DFT-PBEsol predicts that WAs2 (P63/mmc) (remark: without LO-TO splitting) has a highest zone-center phonon frequency of 335 cm⁻¹.